Compound, System, Method, Remark, Result
"V_O near the SiO2/Si0.75Ge0.25(001) interface, Si0.75Ge0.25 strained to Si", "2.0 Å into the amorphous SiO2 from interface 1, total charge 0, reaction: Si-Si + HF → Si-F + H-Si", HSE06 + transition-state theory with a kT/h prefactor, one path at one site in one model; may include a change elsewhere in the stack; not checked against measurements, log10(k_f/s⁻¹) with zero-point energy correction at 125 °C 0.5; log10(k_f/s⁻¹) with zero-point energy correction at 400 °C 5.8; base-10 logarithm of the reverse rate constant (s⁻¹) including zero-point energy at 125 °C -18.8; base-10 logarithm of the reverse rate constant (s⁻¹) including zero-point energy at 400 °C -5.6
Si dangling bond back-bonded to two Si and one O near the HfO2/Si(001) interface, "0.6 Å into the Si from interface 2, the lower (001) face of Si against HfO2, total charge 0, reaction: Si-H → bare Si + H on a nearby anion", HSE06 + transition-state theory with a kT/h prefactor, one path at one site in one model; this method missed its lab check, log10(k_f/s⁻¹) with zero-point energy correction at 125 °C -6.1; log10(k_f/s⁻¹) with zero-point energy correction at 400 °C 1.9
Si-O• defect near the SiO2/Si(001) interface in interface model 3, "5.3 Å into the amorphous SiO2 from interface 1, total charge 0, reaction: O-H → bare O + H on a nearby anion", r2SCAN + transition-state theory with a kT/h prefactor, one path at one site in one model; not checked against measurements, log10(k_f/s⁻¹) with zero-point energy correction at 125 °C -22.5; log10(k_f/s⁻¹) with zero-point energy correction at 400 °C -7.8; base-10 logarithm of the reverse rate constant (s⁻¹) including zero-point energy at 125 °C 8.4; base-10 logarithm of the reverse rate constant (s⁻¹) including zero-point energy at 400 °C 10.5
"near-interface dangling-bond defect on a Si atom bonded to three C atoms, in SiO2 on the polar (0001)/(000-1) surfaces of 4H-SiC", "0.8 Å into the 4H-SiC from interface 1, the Si face, (0001), of 4H-SiC against SiO2, total charge 0, reaction: among the atoms of Si-H + H2S, a step that breaks Si-H and S-H and forms Si-H, Si-S and O-H", RPBE + transition-state theory with a kT/h prefactor, one path at one site in one model; a more direct path may be much lower; not checked against measurements, log10(k_f/s⁻¹) with zero-point energy correction at 125 °C -1.7; log10(k_f/s⁻¹) with zero-point energy correction at 400 °C 4.5; base-10 logarithm of the reverse rate constant (s⁻¹) including zero-point energy at 125 °C 8.6; base-10 logarithm of the reverse rate constant (s⁻¹) including zero-point energy at 400 °C 10.6
•Si≡O3 defect near the interface of SiO2 on Si-strained Si0.5Ge0.5(001), "3.6 Å into the amorphous SiO2 from interface 2, total charge 0, reaction: Si-F + H2O → Si-OH + HF", r2SCAN+rVV10 + transition-state theory with a kT/h prefactor, one path at one site in one model; not checked against measurements, log10(k_f/s⁻¹) with zero-point energy correction at 125 °C -1.1; log10(k_f/s⁻¹) with zero-point energy correction at 400 °C 4.9
a Ga dangling bond (backed by three N) near the interface of SiO2 on the polar faces of GaN, "0.7 Å into the GaN from interface 1, the Ga face, (0001), of GaN against SiO2, total charge 0, reaction: Ga-Cl + H2O → Ga-OH + HCl", RPBE + transition-state theory with a kT/h prefactor, one path at one site in one model; not checked against measurements, log10(k_f/s⁻¹) with zero-point energy correction at 125 °C -10.8; log10(k_f/s⁻¹) with zero-point energy correction at 400 °C -0.9; base-10 logarithm of the reverse rate constant (s⁻¹) including zero-point energy at 125 °C 8.9; base-10 logarithm of the reverse rate constant (s⁻¹) including zero-point energy at 400 °C 10.8